Computed values

near-interface oxygen vacancy in a-Al2O3/a-In3GaZn2O8, within a-Al2O3, 2.1 Å beyond interface 2, first shell of 2 Al by r²SCAN (remark: one site in one model; one charge is only metastable; not converged with the cell's size; a lower structure may be missing; the same calculation in HSE06 missed its lab check) → (+2/+1) charge transition level above the VBM of amorphous In3GaZn2O8 2.86 eV, (+2/0) charge transition level above the VBM of amorphous In3GaZn2O8 2.26 eV
missing In atom with 3 H atoms added, near the boundary of amorphous HfO2 on amorphous In3GaZn2O8, depth in a-In3GaZn2O8 = 3.2 Å, relative to interface 1 by HISS (remark: one site in one model; the same calculation in HSE06 missed its lab check) → (+2/0) charge transition level above the VBM of amorphous In3GaZn2O8 1.00 eV